{"formula": "wurtzite GaN", "sg": "P6_3mc", "case": "Ca_Ga-Sc_Ga associate, charge 0, spin 1/2, about C1 symmetry, nucleus: Ga with 4 N at 1.93 to 1.95 Å, 3.36 Å from the atom with the most spin", "xc": "DD-PBE0 on HSE06 geometries", "remark": "the isotropic part lacks core polarization", "A_iso(⁶⁹Ga) [MHz]": -11.8, "⁶⁹Ga anisotropic hyperfine parameter b (A∥ = a + 2b) [MHz]": 0.53}